First-principles data

crystal, symmetry, system, theory, remark, result
Hf₂SnS₃Te₃, P3m1, -, LDA, -, mean density of states in a window of roughly ±0.2 eV centred on E_F 0.329 states/eV per atom
Sr₂YAgSe₄, P2/m, -, PET-OMAD-S (machine-learned potential), -, lowest zone-center optical phonon frequency (negative if imaginary) 11.24 1/cm
HfZr₂S₆, C2/m, -, GGA-PBEsol, doubtful, static dielectric constant 38.7
Au₂AgInSb, P3m1, -, GGA-PBEsol, -, lowest zone-center optical phonon frequency (negative if imaginary) 62.59 1/cm
InGa₃AsSb₃, R3m, biaxially strained by -3% in the (0001) plane, PET-OMat-S (machine-learned potential), -, lowest zone-center optical phonon frequency (negative if imaginary) 14.42 1/cm
ZrTe₂Cl₂, C2/m, -, HSE06+D3(BJ), -, theoretical bandgap 0.00 eV
Hf₂SnS₂Se₄, P3m1, +1% uniaxial deformation along [11-20], r2SCAN+D3(BJ), -, mean transverse normal strain -0.210 %
Tl₃TeBr, C2/m, biaxially strained by +3% in the (100) plane, GGA-PBEsol, without LO-TO splitting, highest Γ-point phonon frequency 103 1/cm
P₂S₃ (diphosphorus trisulfide), Pnma, -, rVV10, -, lowest zone-center optical phonon frequency (negative if imaginary) -109.4 1/cm
KBiTeSe, R3m, -, r²SCAN, -, cell parameter a 4.421 Å; unit-cell edge length c 23.95 Å; mass density 5.587 g/cm3; average nearest-neighbour interatomic distance 3.113 Å; average distance from Te to its 6 nearest neighbors 3.346 Å
CaZrO₃ (calcium zirconium trioxide), R3c, -, GGA-PBEsol, -, stiffness matrix element C33 198.4 GPa; stiffness matrix element C44 75.70 GPa; isotropic Poisson ratio (VRH) 0.289; isotropic aggregate V_P 7.467 km s⁻¹; transverse sound velocity v_t of the polycrystalline aggregate 4.068 km s⁻¹; Debye temperature (elastic) 573.6 K
MgNiTh₂N₄, Pmm2, +1.5% [001]/[100] shear strain, r²SCAN, without LO-TO splitting, highest Γ-point phonon frequency 602 1/cm
Fr₂CsRbPt₂H₄, Amm2, -, GGA-PBEsol, -, transverse sound velocity v_t of the polycrystalline aggregate 0.855 km s⁻¹; Debye temperature (elastic) 97.99 K
WCu, P-1, -, PET-OMat-S (machine-learned potential), -, V/N 14.2 A^3/atom
Ba₂HfZrO₆, Fm-3m, biaxially strained by -1% in the (001) plane, BEEF-vdW, -, theoretical bandgap 3.44 eV
PdTeSe, P2₁/c, -0.8% uniaxial deformation along [010], r2SCAN+rVV10, -, V/N 22.7 A^3/atom
Ge₂Si₃C₂, R3m, pressurized to 6 GPa, r²SCAN, -, mean density of states in a window of roughly ±0.4 eV centred on E_F 0.140 states/eV per atom
MgCdGe2P3As, P1, "+4.5% uniaxial strain along [010], other dimensions held", GGA-PBEsol, -, lowest zone-center optical phonon frequency (negative if imaginary) 69.78 1/cm
AlVO4, F-43m, -, LDA, without LO-TO splitting, highest Γ-point phonon frequency 1051 1/cm
La₂CuAsS₅, Ima2, constrained to the La₂CuSbS₅ lattice, GGA-PBEsol, without LO-TO splitting, highest Γ-point phonon frequency 362 1/cm
Sn₂Hg₂ZnS₅, R3m, -, HSE, -, theoretical bandgap 0.86 eV
MnPd5, P-62m, +6.75% shear strain between [1-100] and [11-20], TM, not the ground state, mean density of states in a window of roughly ±0.2 eV centred on E_F 1.144 states/eV per atom; near-E_F spin polarization 10.40 %; highest spin moment of any atom 3.928 μ_B
RbMgTlF4, I4mm, -, rev-vdW-DF2, -, V/N 16.8 A^3/atom
Ti₂ZnGe, I4/mmm, -, HSE, -, ΔH_f -0.44 eV/atom
HfV2O4, I41/amd, -, r²SCAN, -, lowest zone-center optical phonon frequency (negative if imaginary) 39.46 1/cm
Mg3Zn2O5, I4/mmm, at 6 GPa, PET-OMat-S (machine-learned potential), -, "directionally averaged lattice thermal conductivity κ_L at 300 K 13.27 W m⁻¹ K⁻¹; 300 K lattice thermal conductivity (LTC) transverse to the c axis 14.88 W m⁻¹ K⁻¹; mean phonon thermal conductivity κ_ph at 300 K, excluding phonon-isotope scattering 13.59 W m⁻¹ K⁻¹"
Hf₃VC₄, I4/mmm, -, PET-OMat-S (machine-learned potential), without LO-TO splitting, highest Γ-point phonon frequency 680 1/cm
W2ZnO4, Fd-3m, -0.75% biaxial strain in the (111) plane, r²SCAN, -, V/N 11.0 A^3/atom
LaHTeSe, Pm, -, r²SCAN, -, m_e* 1.17 m_e
HfNb₂Pt, P4₂/mmc, constrained to the TiNb₂Pt lattice, GGA-PBEsol, -, phonon contribution to the basal-plane electrical resistivity at 300 K 45.85 uOhm cm; c-axis electron-phonon resistivity at 300 K 21.05 uOhm cm; electron-phonon mass enhancement parameter λ 0.379; electronic mean free path at T = 300 K 5.137 nm
LiInP, P-3m1, -, B1WC, -, theoretical bandgap 1.07 eV
AlSnTe₃, P-31m, biaxially strained by +2% in the (0001) plane, LDA (VWN), doubtful: the gap is so narrow that the bands may be crossed or inverted, theoretical bandgap 0.13 eV